Computed values

[GGA-PBEsol] GeSiO4 in #82, -1% [001] uniaxial strain: unit-cell edge length a = 5.012 Å, unit-cell parameter c = 7.374 Å, theoretical density = 2.952 g/cm^3, average nearest-neighbor distance = 1.649 Å, shortest Si–neighbor distance in the first coordination shell = 1.631 Å, maximum first-shell bond length around silicon = 1.631 Å
[GGA-PBEsol] Mg2CdZnS4 in #8: isotropic aggregate VS = 2.460 km/s, ΘD (elastic) = 293.2 K
[GGA-PBEsol] TaSiC2 in P3m1, -1% biaxial strain in the (0001) plane: average volume per atom = 12.0 Å³ per atom
[GGA-PBEsol] Tl2TaNbO6 in P4/mmm: B0 = 198 GPa
[LDA] CdI2-type hafnium diselenide, -0.75% (0001) biaxial strain: average volume per atom = 23.1 Å³ per atom
[GGA-PBEsol] Sc2InAlN4 in #166: formation enthalpy = -1.23 eV atom⁻¹
[r²SCAN] PtNiGeSi in #11, -1.5% [010] uniaxial strain: calculated band gap Eg = 0.00 eV
[GGA-PBE] HfGeO4 in Pmn21: reciprocal of the direction-averaged inverse hole effective mass = 1.801 mₑ